DFT results

Formula	Symmetry	Method	Bulk modulus [GPa]
BaRu2Sb2	I4/mmm	r2SCAN+rVV10	67
InAlO3	Pna21	r²SCAN	133
tetragonal Ni1 Pd2 Ta1	I4/mmm	r²SCAN	235
tetragonal Ge2 Pd2 Rb1	I4/mmm	r2SCAN+rVV10	34
K7La5H2O10	C2/m	r²SCAN	58
monoclinic F8 Ni1 Pd1	C2	r2SCAN+rVV10	54
orthorhombic Ir4 Si4 Zr3	Immm	r²SCAN	222
rhombohedral C1 N4 Zr5	R-3m	LDA	275
cubic Mo2 Th1	Fd-3m	PBEsol	156
trigonal Al2 Mg2 S5	P-3m1	r2SCAN+rVV10	47
SrCu2ThS4	P2/m	r²SCAN	50
Sc2Ti3B2C4	P63/mmc	r²SCAN	211
triclinic As22 Mo1 Se24 Sn1 Te12	P1	r2SCAN+rVV10	27
orthorhombic Ba1 S3 Te1	Pnma	r²SCAN	28
orthorhombic Se4 Sr1 Tm2	Pnma	r2SCAN+rVV10	61
hexagonal Nb1 O3 Ra1	P63/mmc	r2SCAN+rVV10	134